{"compound": "cobalt phosphosulfide (CoPS)", "space_group": "P213", "method": "DFT-HSE06", "calculated bandgap energy [eV]": 2.08, "observed": "CoPS (pyrite-type derivative, tetragonal): band gap = 0.4 eV (298 K)"}